Compound & Space group & Case & Functional & Remark & Result \\
\hline
AlGa$_{7}$Te$_{8}$ & P3m1 & - & rVV10 & without LO-TO splitting & highest optical phonon frequency at Γ 367 1/cm \\
Ag$_{2}$Ca$_{3}$Co$_{2}$N$_{2}$Sr & Fmmm & - & r2SCAN & - & arithmetic mean of the Voigt and Reuss shear moduli 42.54 GPa; Young's modulus E in the Hill approximation 108.0 GPa; Poisson's ratio from the Hill-averaged bulk and shear moduli 0.269; longitudinal sound speed in the polycrystalline material 5.161 km/s; transverse elastic wave velocity in the polycrystal 2.901 km/s; θ$_{D}$ from elastic constants 362.0 K \\
CoNiRe$_{6}$ & P$\bar{6}$m2 & - & r2SCAN & - & density 18.66 g/cm³; average distance from each atom to its closest neighbor 2.609 Å; unit-cell parameter a 2.724 Å; lattice parameter c 17.11 Å; average nearest-neighbor distance at the 12-coordinate Re site 2.702 Å \\
InNi$_{4}$SbSn$_{2}$ & Pmm2 & - & PBEsol & - & DOS near E$_{F}$ (about ±0.2 eV) 0.525 states/eV per atom \\
NiAs-type niobium monosulfide & - & +3% [1$\bar{1}$00] uniaxial strain & LAK & - & DOS near E$_{F}$ (about ±0.2 eV) 0.638 states/eV per atom; mean Fermi speed 5.561 10⁵ m/s \\
AlW4Mo5 & P4/mmm & - & EAM (force field) & without LO-TO splitting & highest optical phonon frequency at Γ 273 1/cm \\
Br$_{6}$PdSr & R$\bar{3}$ & - & SevenNet-l3i5 (machine-learned potential) & - & bulk modulus B 19 GPa \\
MnPtCo2 & P4/mmm & - & rMS-RPBEl & - & calculated band-gap energy 0.00 eV \\
LiPbCoH6 & P3m1 & - & r2SCAN & - & cell volume per atom 9.7 Å³ per atom \\
SrAg2SeTe & P3m1 & +3% biaxial strain in the (10-10) plane, other dimensions held & r2SCAN+SOC & - & calculated minimum direct band gap 0.527 eV \\
S$_{8}$Ta$_{9}$ & P1 & - & r2SCAN & - & density 10.27 g/cm³; average distance from each atom to its closest neighbor 2.512 Å; unit-cell parameter a 6.701 Å; b lattice parameter 6.942 Å; lattice parameter c 6.966 Å; first-shell ⟨d⟩ at the Ta site 2.694 Å \\
Au$_{3}$NbSe$_{3}$Te & R3m & - & PBEsol & - & c$_{13}$ 25.23 GPa; c$_{33}$ 48.48 GPa; c$_{44}$ 21.72 GPa; median photon energy hν for optical transitions 3.306 eV; Poisson's ratio from the Hill-averaged bulk and shear moduli 0.275; longitudinal sound speed in the polycrystalline material 2.754 km/s \\
CoHfSi$_{2}$Zr & C2/m & - & PBEsol & - & cell volume per atom 15.4 Å³ per atom \\
Ba4Al6O12S & I-43m & - & PBEsol & without LO-TO splitting & highest optical phonon frequency at Γ 930 1/cm \\
Ag$_{2}$CdS$_{4}$Si & I$\bar{4}$2m & - & PBEsol & - & E$_{form}$ -0.46 eV per atom \\
AsBiY$_{2}$ & P4/mmm & in the Y$_{2}$AsSb lattice & PBEsol & - & DOS near E$_{F}$ (about ±0.2 eV) 0.119 states/eV per atom \\